First-principles data

Crystal; Space group; Method; Nearest neighbours (H–O) [Å]; Nearest neighbours (N–H) [Å]; Nearest neighbours (C–O) [Å]; Nearest neighbours (Ni–O) [Å]; Nearest neighbours (N–Pd) [Å]
NiPd(NH3)4(C2O4)2·4H2O; I222, No. 23; r2SCAN+U+rVV10; 0.98; 1.02; 1.24; 2.01; 2.05